Computed values

orthorhombic tridymite (silica) (C222_1) (uniaxial strain ∥ [010]: +4.5%) was studied in r²SCAN, where its average electron effective mass equals 0.56 m_e. In the lab, SiO2 (amorphous) shows an electron mass of 0.5 m_e (film, tunnelling effective mass, thermally grown thin oxide, Fowler-Nordheim tunnelling).
AlInO3 (R32) ((11-20) in-plane biaxial strain of +1.6%, no out-of-plane cell relaxation) was studied in GGA-PBEsol, where its average electron effective mass equals 0.25 m_e.
Ruddlesden-Popper ZrSr2O4 (uniaxial strain ∥ [001]: -1.6%) was studied in GLLB-SC (remark: doubtful), where its average electron effective mass equals 0.62 m_e.
Hg4GaVO8 (F222) (+5.4% shear strain between [001] and [010]) was studied in vdW-DF-C09 (remark: doubtful: the differences between the cells may be largely numerical noise or rounding), where its average electron effective mass equals 0.40 m_e.
Within GGA-PBEsol, Rh2O3(II)-type indium oxide is found to have an average electron effective mass of 0.14 m_e. In experiments on In2O3 (cubic, Ia-3), the electron mass is 0.3 m_e.
W2CdMgO8 (P2) was studied in MS2, where its average electron effective mass equals 2.42 m_e.
3R-copper aluminum oxide was studied in GGA-PBEsol, where its average electron effective mass equals 0.68 m_e.
AlB3N4 (Imm2) was studied in LDA, where its average electron effective mass equals 0.53 m_e.
Within GLLB-SC, ScGe2SbS5 (P3m1) is found to have an average electron effective mass of 0.75 m_e.
Within GGA-PBEsol, InScAl2O6 (Imm2) is found to have an average electron effective mass of 0.45 m_e.
Mg2SnSiN4 (I-4) was studied in GGA-PBEsol, where its average electron effective mass equals 0.26 m_e.
SnTi2Ba3O9 (Cmmm) (pressure: 10 GPa) was studied in PBEsol+U (remark: doubtful), where its average electron effective mass equals 1.30 m_e.
BeCd3S3Se (P3m1) was studied in GGA-PBEsol (remark: doubtful), where its average electron effective mass equals 0.14 m_e.
6H-silicon carbide (P6_3mc) (+1% strain along [11-20], no Poisson relaxation) was studied in GGA-PBE (remark: doubtful: the k-points may have missed a band edge, or a crossing of bands), where its average electron effective mass equals 0.50 m_e. In the lab, unstrained SiC (6H, P63mc) shows an electron mass of 0.69 m_e.
spinel magnesium orthosilicate (uniaxial strain ∥ [110]: -2.4%) was studied in PBEsol+D3(BJ), where its average electron effective mass equals 0.39 m_e.
Within GGA-PBEsol, rhombohedral germanium selenide ((0001) in-plane biaxial strain of +2%, no out-of-plane cell relaxation) is found to have an average electron effective mass of 0.13 m_e.
rubidium hexafluoroarsenate (R-3) (uniaxial strain ∥ [0001]: -1.6%) was studied in PBE+D3 (remark: doubtful: this method may have relaxed the cell to another structure than the given one), where its average electron effective mass equals 1.08 m_e.
Within PW91, a free-standing 2D crystal of Pb2SSe (remark: doubtful) is found to have an average electron effective mass of 0.16 m_e.
Al3YN4 (P-43m) was studied in rVV10, where its average electron effective mass equals 0.25 m_e.
Within r²SCAN, AlBNP (P3m1) is found to have an average electron effective mass of 0.42 m_e.
Within LDA, TiHfPb2O6 (P4/mmm) (remark: doubtful) is found to have an average electron effective mass of 0.73 m_e.
AlIn2ScO6 (R3) (uniaxial strain ∥ [1-100]: +2%) was studied in GGA-PBEsol (remark: doubtful: the differences between the cells may be largely numerical noise or rounding), where its average electron effective mass equals 0.32 m_e.
Li4SiGeO6 (Cm) (uniaxial strain ∥ [001]: +2.4%) was studied in GLLB-SC (remark: doubtful: the differences between the cells may be largely numerical noise or rounding), where its average electron effective mass equals 0.66 m_e.
SbFeO2F2 (C2/c) (+2% biaxial strain in the (100) plane, other dimensions held) was studied in GGA-PBEsol (remark: doubtful), where its average electron effective mass equals 7.30 m_e.
Mo3WS8 (Imm2) was studied in rev-vdW-DF2 (remark: doubtful), where its average electron effective mass equals 0.60 m_e.
Within LDA, Cs2AgAlBr6 (Fm-3m) is found to have an average electron effective mass of 0.20 m_e.
Within GGA-PBE, SnSi3S8 (C2) is found to have an average electron effective mass of 0.60 m_e.
AgLi4Br5 (I4/mmm) was studied in optB88-vdW, where its average electron effective mass equals 0.38 m_e.
Within r²SCAN, Hf3N2O3 (Cmcm) (remark: doubtful: the result may have an error that comes from the set-up or the analysis) is found to have an average electron effective mass of 1.26 m_e.
Within r²SCAN, Sn4S5Se3 (R3m) (uniaxial strain ∥ [1-100]: -2.25%) is found to have an average electron effective mass of 0.37 m_e.
Within LAK, InScN2 (R-3m) is found to have an average electron effective mass of 0.75 m_e.
Within GGA-PBE, SnSiO4 (I41md) is found to have an average electron effective mass of 0.26 m_e.